The $\mathrm{Cl_{i}}$ defect in cuprite (dicopper oxide) was studied in HSE, where its nearest-neighbour Cl–Cu distance, charge state 0 equals 2.25 Å and its nearest-neighbour Cl–Cu distance, charge state -1 equals 2.38 Å.